Calculated properties

Within r2SCAN+rVV10, a (101)-oriented Ti4Co5Cu surface (space group P4/mmm) (8.7 Å thick film) (remark: doubtful) is found to have an electron work function of 3.81 eV.